DFT results

trigonal CoCuSnBi [P3m1], (11-20) surface plane, 8.1 Å thick film | hybrid DFT (HSE06) (remark: doubtful: it includes the strain energy of another functional's geometry) | surface energy per unit area 1.07 J m-2
orthorhombic HfTi3V2Si4Ge2 [Pmm2] | DFT-LDA (remark: doubtful: it includes the strain energy of another functional's geometry) | alloy formation enthalpy from the Cmmm parent compounds Ti2VSi2Ge and Hf2VSi2Ge 8.207 meV per atom
HC2N3 [Cmc21], (110) surface, 7.7 Å film | DFT (r2SCAN) | E_vac − E_CBM 3.44 eV
Mg2In3 [R-3m], (10-11) surface, 11.5 Å film | HISS | work function Φ 3.79 eV